DFT results

Crystal; Symmetry; Theory; Result
NdNiIn; P-62m, hexagonal; DFT (r2SCAN); "unscreened Drude ħω_p 3.36 eV; minimum unscreened plasma energy over polarizations 2.82 eV; lowest bulk plasmon energy 12.82 eV; solar absorptance α_s (opaque) 43 %; light transmittance τ_v of a 10 nm layer 21 %; width of the hyperbolic region 0.00 eV"
BaYCuTeSe2; Cmcm, orthorhombic; r²SCAN+rVV10; "E_hull 33 meV per atom; cohesive energy (E_coh) 4.80 eV per atom; density 5.68 g cm⁻³; ΔE_f with SOC -1.695 eV per atom"
LaZn3P3; P63/m; r²SCAN shifted to the HSE06 gap; "static refractive index n(0) 3.23; ion-clamped dielectric constant 10.4; index of refraction at 589 nm 3.65; Δn (long-wavelength limit) 0.144; birefringence Δn at 589 nm 0.473; photon energy at which the direct absorption coefficient reaches 1 μm⁻¹ 1.56 eV"
Nb6VCr; I4/mmm, tetragonal; DFT (r2SCAN); formation energy per atom 0.08 eV per atom
Na2CeBr6; P-31c, trigonal; hybrid DFT (HSE06); calculated energy gap 2.66 eV
RbOsOCl4; C2/m; r²SCAN+rVV10; "absolute value of eQV_zz/h at the oxygen nucleus 3.40 MHz; highest NQR transition frequency for O 1.02 MHz"
AlSO2Cl3; P-1, triclinic; r²SCAN+rVV10; "E_hull 48 meV per atom; cohesive energy (E_coh) 3.92 eV per atom; density 2.15 g cm⁻³"
MgAl2; Fd-3m; DFT (r2SCAN); "C11 109 GPa; C12 49.5 GPa; C44 40.4 GPa"